Q: What does HSE give for the Fe$_{\mathrm{Ga}}$–In$_{\mathrm{Ga}}$ complex in monoclinic gallium oxide (charge 0, spin 5/2, on the Ga site with 6 O at a mean 2.00 Å and the Ga site with 6 O at a mean 2.00 Å, about C1 symmetry, nucleus: O with 2 Ga at 1.84 Å and 1 Fe at 1.97 Å, 1.97 Å from the atom with the most spin)?
A: The principal component of A(¹⁷O) with the smallest absolute value is -12.7 MHz, the ¹⁷O A-tensor eigenvalue of intermediate magnitude is -15.1 MHz, the principal component of A(¹⁷O) with the largest absolute value is -19.7 MHz and the core-polarization contribution to the ¹⁷O isotropic hyperfine coupling constant is 2.53 MHz.

Q: What does rev-vdW-DF2 give for an ordered monolayer of the aminosilane C22H49NSi (O-H* + R-SiMe2(NMe2) → O-SiMe2R* + HNMe2, R = octadecyl) on hydroxylated (0001) surface of α-quartz SiO$_2$ (geminal silanols, 9.7 OH/nm²) (remark: not checked against measurements; a small difference, which magnifies errors)?
A: The incremental reaction energy per added molecule (2.44 → 3.25 nm⁻², negative if exothermic) is -0.8 eV.

Q: What does r²SCAN give for a Zn atom (neighbours O at 1.98, 1.98, 2.00, 2.15 and 2.25 Å; nearest metal Zn at 2.77 Å) in amorphous Ga-Zn-O with Ga:Zn = 1:1 (sample 4, generated by quenching, no defect introduced) (remark: not checked against measurements; a learned potential made the glass)?
A: The Zn 1s XPS binding energy shift (initial-state approximation) referenced to the mean of all Zn sites in the defect-free film is -0.22 eV.

Q: What does optB88-vdW//rev-vdW-DF2 give for the reaction SiH3CH3* → SiH2CH3* + H* on Si-terminated Mo3Si(110) precovered with 5.9 I per nm² (1.35 nm² cell) (remark: the same calculation in rev-vdW-DF2 missed its lab check on clean surfaces' barriers; the layer rearranges into a higher form than its reference, and a lower one may exist; getting through the layer probably has a higher barrier; it binds differently on the clean surface)?
A: The change in transition-state energy from the clean surface, with both energies relative to the gas is 1.30 eV.